First-principles data

When a neutral Y vacancy in Y2Pt9Ag (P4/mmm) (24-atom cell, from the pure elements) is calculated with BEEF-vdW (remark: doubtful: it includes the strain energy of another functional's geometry), the ΔE_f is 4.89 eV.
When the (110) facet of SnGe2Se2Te (Cmc2_1) (5.7 Å film) is calculated with r2SCAN, the VBM depth below vacuum is 4.60 eV.
When the neutral point defect V_Zn in La2NiZnO6 (C2/m) (40-atom cell, from the pure elements) is calculated with PBEsol, the ΔE_f is 4.66 eV.
When the neutral point defect V_Al (site 1 of 7) in Al7P3As4 (R3m) (56-atom cell) is calculated with HSE06 (remark: doubtful: the moment doesn't fit the electron count, so bands are partly filled on this k-mesh), the calculated widest band gap in the vicinity of the Fermi level is 0.746 eV, the calculated energy gap between occupied and unoccupied states is 0.000 eV, the net spin magnetic moment per cell is 1.5 Bohr magnetons and the largest on-site spin moment is 0.412 Bohr magnetons.
When Ir4SnPb3 (Imm2) is calculated with BEEF-vdW, the formation energy from the elements is 0.17 eV/atom.
We ran HSE06 on a (001) slab of Ti3Zn2O (about 8 Å thick (on the ordered crystal's own axes), with Cr for the outermost Ti) and found that its N(E) within ~0.2 eV of E_F is 0.326 states/eV per atom, its electron spin polarization in an energy window around E_F is 7.86 % and its largest on-site spin moment is 3.455 Bohr magnetons.
We ran HSE06 on the (100) facet of MgTl2SiTe4 (I-42m) (16.7 Å film) and found that its mean nearest-neighbor separation is 2.801 Å, its film thickness (nucleus to nucleus) is 15.69 Å and its min. internuclear distance is 2.507 Å.
We ran r²SCAN+SOC on the neutral point defect Y_i in Mg3Y3PdGa2 (P31m) (27-atom cell) (remark: doubtful: a label or description may not fit the structure that was computed) and found that its N(E) within ~0.4 eV of E_F is 0.502 states/eV per atom.
We ran MS-B86bl on the (10-10) facet of Pd5Zn (P-62m) (12.3 Å film) and found that its N(E) within ~0.2 eV of E_F is 1.622 states/eV per atom.
We ran HSE06+BSE on the (010) surface of MgZn2S3 (Imm2) (5.8 Å film) and found that its E_b^exc of the direct-exciton ground state is 1.095 eV and its E_opt (first bright exciton) is 2.787 eV.
When the point defect Nb_Hf in HfRu2FeC (P2/m) (1 in 6) is calculated with LDA, the N(E) within ~0.4 eV of E_F is 0.525 states/eV per atom.
When a neutral Nb-on-Co antisite in NbCoAl5 (P4/mmm) (28-atom cell, from the pure elements) is calculated with PBEsol, the ΔE_f is 3.51 eV.
When a (100) slab of Co3PtPd2 (about 11 Å thick (on the ordered crystal's own axes), with Ir for the outermost Pd) is calculated with optB88-vdW, the calculated VBM–CBM gap is 0.00 eV.
We ran HSE06 on Ga2BAs3 (I-4m2) and found that its calculated widest band gap in the vicinity of the Fermi level is 1.478 eV and its calculated energy gap between occupied and unoccupied states is 1.478 eV.
We ran PBEsol+D3(BJ) on Cu4Zn2Sn2SeS7 (Cm) (middle pair) (remark: doubtful: it includes the strain energy of another functional's geometry) and found that its pair interaction energy (negative = attractive) is 0.021 eV.
When the point defect Al_B (6-fold site) in Nb7Ru6B8 (P6/m) (1 in 16) is calculated with r2SCAN, the N(E) within ~0.4 eV of E_F is 0.402 states/eV per atom.
When the neutral point defect Rh_Al in NbRh2Al (P4/mmm) (32-atom cell) is calculated with r2SCAN, the N(E) within ~0.4 eV of E_F is 0.633 states/eV per atom.
We ran r2SCAN on Ti2IrSi2 (P4/mbm) and found that its N(E) within ~0.2 eV of E_F is 0.470 states/eV per atom.
We ran PBEsol on Co substituting for Cr in L12 CrPt3 (Pm-3m) (1 in 8) and found that its N(E) within ~0.4 eV of E_F is 1.206 states/eV per atom, its electron spin polarization in an energy window around E_F is 38.26 % and its largest on-site spin moment is 2.714 Bohr magnetons.
We ran r2SCAN on the neutral point defect V_O (3-fold site) in TiCu3O4 (P2/m) (32-atom cell) and found that its net spin magnetic moment per cell is 2.008 Bohr magnetons and its largest on-site spin moment is 0.634 Bohr magnetons.
When the point defect Co_Pd in SrPdAgGe2 (I-4m2) (1 in 5) is calculated with PBEsol, the N(E) within ~0.4 eV of E_F is 0.501 states/eV per atom, the electron spin polarization in an energy window around E_F is -4.27 %, the net spin magnetic moment per cell is 0.514 Bohr magnetons and the largest on-site spin moment is 0.563 Bohr magnetons.
When Nb2Sn (I4/mmm) is calculated with HISS, the N(E) within ~0.2 eV of E_F is 0.310 states/eV per atom and the average Fermi velocity is 6.009 10⁵ m/s.
When Mg4Zn4Te3Se5 (P1) is calculated with HSE06, the average nearest-neighbor distance around Se (CN = 4) is 2.539 Å.
We ran rev-vdW-DF2 on ZrTi2Se6 (C2/m) (remark: doubtful: it includes the strain energy of another functional's geometry) and found that its formation energy from the elements is -1.19 eV/atom.
We ran r2SCAN on In4PAs3 (Cm) and found that its calculated direct band gap is 0.286 eV.
When the (001) facet of KNaRu2O6 (C2/c) (3.4 Å film) is calculated with HSE06 (remark: not the ground state; doubtful: a missing or small moment may come from starting with too little spin, or none), the calculated direct band gap is 0.958 eV and the largest on-site spin moment is 0.000 Bohr magnetons.
We ran HSE06 on the (110) facet of Fe3Pt2Ni5 (P4/mmm) (5.5 Å film) and found that its work function Φ is 4.66 eV.
We ran HSE06 on the (110) facet of Sc4Ni2GaGe4 (C2/m) (3.8 Å film) and found that its calculated VBM–CBM gap is 0.00 eV.
When the (10-10) facet of CoGa2Al6 (P-62m) (11.8 Å film) is calculated with HSE06, the N(E) within ~0.2 eV of E_F is 0.326 states/eV per atom.
We ran HSE06 on the point defect Zn_Si (next to 1 Ge, 4 Mo, 4 Si and 1 W) in W2MoGe3Si3 (Fmm2) (1 in 12) and found that its N(E) within ~0.4 eV of E_F is 0.191 states/eV per atom.
We ran PBEsol on Sr2RuGa (R3m) and found that its N(E) within ~0.4 eV of E_F is 0.701 states/eV per atom, its G_H is 9.85 GPa, its Young's modulus (Voigt–Reuss–Hill average) is 26.33 GPa, its C11 is 76.25 GPa, its C12 is 42.85 GPa and its C13 is 9.17 GPa.
We ran r2SCAN on the (100) facet of Nb2Al3 (C2/m) (6.9 Å film) and found that its N(E) within ~0.2 eV of E_F is 0.422 states/eV per atom.